compound; symmetry; system; theory; remark; result
GaAlAsSb; P3m1; Se substituting for Sb (next to 4 Ga), 1 in 9; r²SCAN; -; "a 4.174 Å; c-axis lattice parameter 20.52 Å; ⟨d⟩ from the doped site to its 4 NNs 2.575 Å; relative change in volume per atom -0.445 %"
Au; Im-3m; Na substituting for Au, 1 in 32; r²SCAN; -; "a 3.282 Å; ⟨d⟩ from the doped site to its 8 NNs 2.875 Å; relative change in volume per atom 0.341 %"
Fe3Cr5Mn3Si5; R3m; -; r²SCAN; doubtful; "a 8.112 Å; c-axis lattice parameter 9.966 Å; D_calc 6.428 g/cc; average nearest-neighbor distance ⟨d_NN⟩ 2.442 Å; mean Cr–neighbor distance (14 nearest neighbors) 2.654 Å"
Al3Ni4Hf; R-3m; cadmium substituting for aluminum (8-fold site), sublattice concentration 1/12; r²SCAN; -; "a 4.190 Å; c-axis lattice parameter 20.54 Å; ⟨d⟩ from the doped site to its 8 NNs 2.654 Å; relative change in volume per atom 1.411 %"